1. W2MoC3 (P-6m2): PET-OMat-S (machine-learned potential) elastic stiffness constant C44 237.1 GPa, Poisson's ratio (Hill) 0.220, longitudinal wave velocity of the polycrystalline aggregate 7.311 km s⁻¹, v_t (polycrystal) 4.382 km s⁻¹, θ_D^el 658.8 K
2. In2O (Pn-3m): r²SCAN density of electronic states g(E) within roughly 0.2 eV on either side of the Fermi level 0.422 states/eV per atom
3. MoS2, nanosheet, -0.8% uniaxial strain in its plane, at right angles to a shortest lattice vector: PBEsol elastic strain energy 0.857 meV atom⁻¹, uniaxial stress as force per unit width (positive for tension) -1.096 N/m
4. Zr4Fe6CoSi6 (Im-3m): PBE cell parameter a 7.769 Å
5. L10 NiCu (P4/mmm), -1% uniaxial strain along [110]: LDA mean atomic volume 10.4 A^3/atom
6. Sn2Pt2S7Se (Cm): PBEsol mean atomic volume 22.7 A^3/atom
7. TaSn3Se8 (P2/m), +0.5% biaxial strain in the (010) plane: r2SCAN+D3(BJ) cell parameter a 6.219 Å, b lattice parameter 3.721 Å, unit-cell parameter c 13.50 Å, density 6.214 g/cm^3, ⟨d_NN⟩ 2.651 Å, distance from tin to the closest atom in its first coordination shell 2.687 Å
8. CoNi3Si8 (P4/mmm): LDA (VWN) density of electronic states g(E) within roughly 0.4 eV on either side of the Fermi level 0.201 states/eV per atom